Formula  Space group  Theory  Remark  Lowest q = 0 optical phonon frequency ν_opt (minus sign if imaginary) [1/cm]
CsNa2TaTeSe3  Cm  SevenNet-0+D3(BJ) (machine-learned potential)  doubtful: it relaxed to a cell whose proportions differ from the given one's by over 8%  27.62